Simulation summary

Calculations on InCdF3 (Pnma, no. 62) with DFT-HSE06 yield an average volume per atom of 18 Å³/atom.

Calculations on Li2CoN (P21/c) with DFT-r2SCAN yield an average volume per atom of 11 Å³/atom.

With DFT-r2SCAN, we obtain for SnBe2SiN4 (I-4, no. 82) an average volume per atom of 10 Å³/atom.

With DFT-r2SCAN, we obtain for InSc8Se6S6 (Pm, no. 6) an average volume per atom of 23 Å³/atom.

With DFT-r2SCAN, we obtain for K2(NO2)(NO3) (P-1) an average volume per atom of 17 Å³/atom.

With DFT-r2SCAN, we obtain for KNi10Ge5 (P4/m) an average volume per atom of 14 Å³/atom.

With DFT-r2SCAN, we obtain for Nb4Ta3C7 (P6_3/m, no. 176) an average volume per atom of 11 Å³/atom.

Calculations on TcSn16Zr6CeO48 (C2/m, no. 12) with DFT-r2SCAN yield an average volume per atom of 12 Å³/atom.